Simulation summary

- BaAg2Sb2 in P4/nmm, tetragonal: r²SCAN+SOC DOS within ~0.2 eV of E_F 0.328 states/eV per atom
- La2Pt4Al3Sn in P-4m2, tetragonal: SevenNet-0 (machine-learned potential) E_form -1.06 eV/atom
- LaCo4Al in P-6m2, hexagonal, Ge(Al), site fraction 1/6: PBEsol substitutional energy -0.44 eV
- Cs3H2F in Immm: PET-MAD-S 1.6+D3(BJ) (machine-learned potential) wavenumber of the lowest-lying optical phonon at the Brillouin zone centre (negative if imaginary) 42.87 cm^-1